{"compound": "triclinic MoW3S3Te5", "space_group": "P1", "system": "neutral vacant S site (site 1 of 3), calculated in a cell of 24 atoms", "method": "HLE17", "computed HOMO-LUMO energy gap ΔEHL [eV]": 0.159}
{"compound": "InGaBP3", "space_group": "Imm2", "system": "neutral In interstitial, 30-atom cell", "method": "LDA", "computed HOMO-LUMO energy gap ΔEHL [eV]": 0.000}
{"compound": "YSeF", "space_group": "P63/mmc", "system": "As substituting for Se, 1 in 8", "method": "HSE06", "computed HOMO-LUMO energy gap ΔEHL [eV]": 0.000}
{"compound": "brownmillerite-type C2A", "system": "Pd-for-Ca substitution, 1 in every 8 substituted", "method": "TASK", "computed HOMO-LUMO energy gap ΔEHL [eV]": 1.235}
{"compound": "WMn2Si", "space_group": "P4/mmm", "system": "neutral Mn-on-Si antisite, 32-atom cell", "method": "r2SCAN", "remark": "doubtful: the moment doesn't fit the electron count, so bands are partly filled on this k-mesh", "computed HOMO-LUMO energy gap ΔEHL [eV]": 0.000}
{"compound": "hexagonal Al5Mn", "space_group": "P-62m", "system": "neutral interstitial O, calculated in a cell of 36 atoms", "method": "LDA", "remark": "doubtful: the moment doesn't fit the electron count, so bands are partly filled on this k-mesh", "computed HOMO-LUMO energy gap ΔEHL [eV]": 0.000}
{"compound": "monoclinic Zn6S3Se2Te", "space_group": "Cm", "system": "neutral vacant Zn site (next to 1 S, 1 Se and 2 Te), calculated in a cell of 36 atoms", "method": "r2SCAN+D3(BJ)-ATM", "computed HOMO-LUMO energy gap ΔEHL [eV]": 0.523}
{"compound": "In2GaPAs2", "space_group": "Pm", "system": "S substituting for As (site 4 of 4), 1 in 8", "method": "optB88-vdW", "computed HOMO-LUMO energy gap ΔEHL [eV]": 0.000}